- Ir (iridium) (space group Fm-3m, no. 225), point defect S_{i}: PBEsol (remark: not checked against measurements) defect formation energy relative to the lowest-energy S site 2.58 eV
- NH* on F-precovered Rh(111), 13.9 F nm⁻², lateral cell area: 1.01 nm²: rev-vdW-DF2 minimum adsorbate–surface N–Rh distance 1.90 angstrom, r(N–H) within the adsorbate 1.04 angstrom
- a-Ta2O5 (4.7 OH/nm²), reaction O-H* + RuCpEt(CO)2 → O-RuEt(CO)2* + CpH (RuCpEt(CO)2 = dicarbonyl(cyclopentadienyl)(ethyl)ruthenium), 10 Pa gas pressure, 1.27 nm² cell: transition-state theory on rev-vdW-DF2//r²SCAN+rVV10 (remark: this method missed its lab check on sticking probabilities; one patch of a glass that a learned potential made; the slab has a lower form; with estimated vibrations) log10 of the rate constant from the adsorbed state in s⁻¹ at 250 °C 0.7
- GaAs (gallium arsenide), point defect W_{i}, energetically preferred configuration in each charge state: r2SCAN lowest eigenvalue of the elastic dipole tensor in charge state +1, with the Fermi level at the VBM (positive for lattice expansion) 3.7 eV, median eigenvalue of Pij for q = +1 and EF = Ev (positive = lattice expansion) 3.7 eV, maximum eigenvalue of the elastic dipole tensor Pij for q = +1 and EF = E_VBM (positive = expansive) 6.1 eV
- monoclinic zirconium dioxide, point defect Vac_{Zr}, μ_tot(q = -3) = 1 μB, μ_tot(q = -4) = 0 μB: HISS (remark: one charge is never the lowest (negative U); the host also self-traps holes; such barriers missed their lab check, and real ones can be far lower) non-radiative hole-capture barrier by Marcus theory, starting from charge state -4 0.06 eV
- AlN, layered hexagonal, buckling suppressed by constraint, cation-site dopants Zn (8.33%) and Ti (8.33%), σ = 0, single SQS configuration, Al40Zn4Ti4N48: r²SCAN+rVV10 (remark: not checked against measurements) lattice parameter a 3.313 angstrom, unit-cell dimension along the c axis 4.201 angstrom
- gaseous Zn(O2CH)2, name: bis(formato)zinc: ωB97X-D3(BJ) Hirshfeld charge of the zinc atom 0.67 e, Hirshfeld charge on each formato ligand -0.33 e
- amorphous mixed oxide of indium, gallium and zinc in the atomic proportions 2:1:1, O atom (neighbours Ga at 1.90 Å (which has 4 O), Zn at 1.92 Å (4 O), In at 2.12 Å (5 O), In at 2.40 Å (6 O); 2.36 Å from the defect) at interstitial H (charge 0; as H on metal; nearest metals Zn at 1.7 Å, In at 2.5 Å, Ga at 2.6 Å, In at 2.7 Å and In at 2.7 Å): HSE06 on r²SCAN geometries (remark: a learned potential made the glass; this form is never the stable one in HSE06) local s spin magnetization inside the PAW sphere 0.006 electrons, p-orbital spin population in the atom's PAW sphere 0.093 electrons
- Ni4Ta5P4 (space group I4/m, no. 87), after r2SCAN structural relaxation: r²SCAN + spin-orbit coupling + Boltzmann transport with a constant mean free path (remark: the same calculation in r2SCAN missed its lab check) 295 K Hall concentration (unsigned, from the mean Hall coefficient) 2.85 ×10²² cm⁻³, μH/λ at 295 K (mean free path λ in nm) 0.848 cm² V⁻¹ s⁻¹
- neutral Cu atom interacting with a neutral Bi atom in vacuum, b = 0 trajectory on the lowest electronic state found, as a function of relative translational energy: scalar-relativistic LDA (remark: not checked against measurements; lacks spin-orbit coupling, which matters here) minimum internuclear distance at a collision energy of 1 eV 1.842 angstrom, minimum internuclear distance at a collision energy of 3 eV 1.761 angstrom, minimum internuclear distance at a collision energy of 10 eV 1.601 angstrom, minimum internuclear distance at a collision energy of 30 eV 1.397 angstrom, minimum internuclear distance at a collision energy of 100 eV 1.144 angstrom
- gas-phase reaction BCl(OiPr)2 → BCl(OiPr) + OiPr: a collision-limit estimate on r²SCAN-D4//PBE0-D3(BJ) (remark: not checked against measurements) common logarithm of an upper bound on the high-pressure-limit rate constant in s⁻¹ at 200 °C -38.1, common logarithm of an upper bound on the high-pressure-limit rate constant in s⁻¹ at 300 °C -27.8, common logarithm of an upper bound on the high-pressure-limit rate constant in s⁻¹ at 400 °C -20.6
- bare bixbyite In2O3(111), ligand transfer O* + SOCl2 → O-SOCl* + Cl*, which hands Cl to a top In atom (originally bonded to 5 O), 1.78 nm² cell: r²SCAN+rVV10 (remark: not checked against measurements; the ligand ends on another atom) energy of the product relative to the separated reactants -2.65 eV, product energy relative to the isolated reactants, at the most favourable site found -2.90 eV